Computed values

Task: estimate the r2SCAN result for a (11-20)-oriented CrMo2CN2 surface in P-6m2 (d_slab = 4.2 Å).
Answer: work function 4.2 eV

Q: What does HSE06 give for a (010)-oriented TiMo3 surface in Immm (d_slab = 8.8 Å)?
A: The work function is 4.6 eV.

Task: estimate the r2SCAN result for a (100)-oriented SrAuZn3 surface in I4mm (d_slab = 4.3 Å).
Answer: work function 3.1 eV

Q: What does HSE06 give for a slab cut parallel to the (101) plane of CuInSn (t_film ≈ 11 Å, surface ∥ parent {111}_cubic, outermost In → Pd)?
A: The work function is 4.4 eV.

Task: estimate the r2SCAN+SOC result for a (010)-oriented ZrRuIn surface in Cmcm (d_slab = 11.8 Å).
Answer: work function 3.9 eV

Q: What does PBEsol give for the (001) surface of BaIr4Si4 in I4/m (6.1 Å film)?
A: The work function is 4.5 eV.

Task: estimate the MS-B86bl result for a (100)-oriented UPTe surface in I4/mmm (d_slab = 8.0 Å).
Answer: work function 4.8 eV

Q: What does HSE06 give for a (100)-oriented CaAg2Ga surface in Pnma (d_slab = 11.6 Å)?
A: The work function is 2.7 eV.

Task: estimate the PBEsol result for a slab cut parallel to the (001) plane of Pd8Al (approx. thickness 8 Å, Si instead of the outermost Al).
Answer: work function 5.1 eV

Task: estimate the r2SCAN+SOC result for a (001) film of ScAs (about 14 Å thick, with Ti for the outermost Sc).
Answer: work function 4.1 eV

Task: estimate the HSEsol result for a (001)-oriented Zr2O surface in Pnnm (d_slab = 9.6 Å).
Answer: work function 3.1 eV

Task: estimate the SCAN+rVV10 result for the (111) surface of Y3Al in Pm-3m (8.2 Å film).
Answer: work function 3.6 eV